At the PBEsol on HSE06 geometries level, a Ga dangling bond (backed by three N) with Ge in place of the Ga (charge +1; spin moment 1 μB; 0.7 Å into the GaN from the interface at the Ga face (0001) of GaN; nearest its centre are Ge at 0.0 Å, N at 1.9 Å and N at 1.9 Å) in a stack of SiO2 on polar GaN surfaces (remark: atoms' shifts narrowly missed their lab check; one small model of the interface) shows a defect-induced initial-state N 1s binding-energy shift for one atom 1.9 Å from the defect center (lower-valued of 2 site types at that distance) of 1.00 eV, a change in N 1s binding energy on introducing the defect (initial-state model, 2-atom average for the higher-valued of 2 kinds of site 1.9 Å from the defect centre) of 1.10 eV, a defect-induced initial-state Ga 2p binding-energy shift for one atom 3.1 Å from the defect center (lower-valued of 2 site types at that distance) of 0.55 eV, a defect-induced chemical shift of the gallium 2p binding energy (initial state, one atom, higher-valued of 2 environments at 3.1 Å from the defect centre) of 0.62 eV, a mean initial-state Ga 2p core-level shift (CLS) in binding energy due to the defect for 5 atoms at 3.2 Å from its centre (lower in value of 2 inequivalent sets there) of 0.58 eV and a defect-induced chemical shift of the gallium 2p binding energy (initial state, one atom, higher-valued of 2 environments at 3.2 Å from the defect centre) of 0.65 eV.